Simulation summary

## rhombohedral ZnO (R-3m, #166), at the lattice parameters of NiO
CHGNet 0.3.0 (machine-learned potential) results
highest zone-centre vibration of the computed cell: 579.3 cm⁻¹